Computed values

At the PBE level, the (010) surface of SnSiO₄ in No. 65 (film 12.9 angstroms in thickness) shows an ionization potential of 7.24 eV.

At the PBEsol level, the (11-20) surface of NiCuAl in No. 156 (film 5.3 angstroms in thickness) shows a surface energy of 1.67 J/m2.